First-principles data

| compound | symmetry | case | method | remark | result |
|---|---|---|---|---|---|
| zircon-type HfSiO₄ | - | Y–Y complex (Y_Hf–Y_Hf), charge 0, spin 1, about C2h symmetry, nucleus: O with 1 Si at 1.68 Å and 2 Y at 2.35 to 2.45 Å, with the most spin, mean of 2 alike | DD-PBE0 on HSE06 geometries | - | a_iso(¹⁷O) -22.5 MHz; ¹⁷O dipolar hyperfine coupling T (A∥ = a_iso + 2T) -60.2 MHz; nuclear quadrupole coupling constant of ¹⁷O -13.8 MHz; spin-up minus spin-down electron count in the atom's Voronoi cell 0.801 electrons |
| amorphous In-Ga-Zn oxide (In:Ga:Zn = 2:1:2) | - | O atom (bonded to 1 In and 3 Zn; 3.51 Å from the defect) at an O vacancy holding one H (charge +1; as H on metal; the missing O was bonded to 1 In, 1 Ga and 1 Zn; nearest metals Ga at 1.9 Å, Zn at 2.2 Å, Zn at 2.7 Å, In at 3.0 Å and Ga at 3.7 Å) | HSE06 on r2SCAN geometries | such values missed their lab check; a learned potential made the glass | C_Q(¹⁷O) -2.33 MHz |
| Pca2_1 HfO₂ (111) slab in vacuum (6 cation layers) | - | c-polarized, +P face with 1 extra OH⁻ and −P face with 1 extra H⁺, doped 2 Al for Hf with 1 O vacancy per 45 Å² cell, dopants at the −P surface | r2SCAN+rVV10 | not checked against measurements; includes a lasting rearrangement of the host | mean effective coordination number (ECoN) of Al 4.0; average Al bond length 1.790 Å; average Bader charge on the aluminum atoms 2.48 e; shortest interatomic distance d(Al–Al) 2.97 Å; shortest Al–V_O distance 2.58 Å; mean change of the bond vectors well away from the dopants 0.00 Å |
| InSb (F-43m) with C on 6.25% of the Sb sites (9.0×10²⁰ cm⁻³) | - | periodic array of neutral dopants, at the undoped r2SCAN+rVV10 lattice, no spin-orbit coupling | HSE06 on r2SCAN geometries | not checked against measurements; the doped cell's gap is inverted | Ω_cell × rms hole–dopant matrix element Mkk′ for k and k′ 0.68 Å⁻¹ apart at 0.27 eV from the band edge 100 eV Å³ |
| amorphous In-Ga-Zn-O (In:Ga:Zn = 1:1:4) | - | O atom (of a hydroxyl; neighbours Zn at 2.03 Å (which has 5 O), Zn at 2.06 Å (4 O), In at 2.33 Å (6 O); H at 0.997 Å; 1.0 Å from the defect) at interstitial H (charge +1; as a hydroxyl; nearest metals Zn at 2.4 Å, In at 2.5 Å, Zn at 2.5 Å, In at 2.6 Å and Zn at 2.7 Å) | r2SCAN ΔSCF | a learned potential made the glass; includes a lasting rearrangement of the glass; without the cell's charged background, about 0.2 eV higher per unit of positive charge | O 1s XPS binding energy shift vs. the mean over O atoms in the defect-free film 0.63 eV |
| HfB2 | P6/mmm | Mo migration by the vacancy mechanism, on Hf's site, paired with a vacancy of Hf | PBEsol on r2SCAN geometries | the same calculation in r2SCAN missed its lab check; may not be converged with the cell's size; a lower path may be missing | extrinsic diffusion activation energy (fixed vacancy concentration) 6.34 eV |
| cubic diamond (C) | - | Al–Ge complex (Al_C–Ge_C), lowest formation energy configuration for each q | HSE06 | the pair may not be bound | trap level Et − Ev (+/0) 2.58 eV; pressure derivative of the (+1/0) level position above the valence-band maximum 12 meV/GPa; linear pressure coefficient of E_CBM − ε(+1/0) -6 meV/GPa |
| reactant complex of the gas-phase protolysis Al(CH3CH(CH3)O)(CH3)2 + HBr → Al(CH3)2Br + CH3CH(CH3)OH | - | multiplicity: singlet | PW6B95-D3(BJ)//ωB97X-D3(BJ) | not checked against measurements | enthalpy relative to the separated reactants at 298 K -28.9 kJ/mol |
| hydrogen interstitial defect in amorphous In-Sn-Zn oxide of metal composition In:Sn:Zn = 1:1:1 | - | simulation cell of 150 atoms, sample ID 1 | HISS | a learned potential made the glass; the activation energy is too high, to judge by measurements on In-Ga-Zn oxides | long-range migration barrier from the lowest-energy site, charge state +1 1.85 eV |
| c-SrTiO₃:Y (Pm-3m) with Y_Sr on 12.5% of Sr sites, 2.1×10²¹ cm⁻³ | - | neutral dopants in a periodic supercell, undoped r2SCAN lattice parameters, without SOC | HSE06 on r2SCAN geometries | not checked against measurements; forms that distort the whole host were lower | VBM shift upon doping, with host-core alignment -0.107 eV; remaining spectral weight at the top of the valence band 98 %; Y contribution to the valence band maximum 0.3 %; conduction-band shift ΔEc relative to the undoped crystal, aligned at the host cores 0.041 eV; retained spectral weight at the conduction band minimum (CBM) 99 %; Y contribution to the conduction band minimum 1.3 % |
| TMS-silylated amorphous SiO₂ with 2.1 O-SiMe3 and 2.1 OH per nm² | - | O atom (in O2; bonded to O, and to C of the surface) of reacted O2 (turned into CH3O2 (with CH3 from the slab, on Si)), at a coverage of 0.69/nm² | HSE06 ΔSCF on r2SCAN+rVV10 geometries | not checked against measurements; one small patch, and a learned potential made the glass; the surface is metastable, as it has a lower form; other products may be lower; less sure, as electrons probably drifted into a level that the hole pulls down | ΔEB(O 1s) relative to O bound to 2 H in H₂O(g) -1.27 eV |
| Hf | #194 | vacancy-mediated Si diffusion, Hf-site substitutional–vacancy pair, vacancy also on the Hf site | r²SCAN | not checked against measurements | migration barrier within the (001) plane 1.05 eV; Em (3D), upper bound 1.23 eV; energy of the highest solute–vacancy exchange transition state above the lowest-energy solute–vacancy pair 1.05 eV; binding energy of the solute–vacancy pair (positive values mean binding) 0.14 eV |